First-principles data

formula  space group  case  functional  DOS within ~0.2 eV of EF [states/eV per atom]
Nb4Ru  C2/m  (100) surface, 12.9 Å film  r²SCAN  0.899
GaMgPd₂  Fm3̄m, no. 225  (110) surface plane, 8.7 Å thin film  GGA-PBEsol  0.427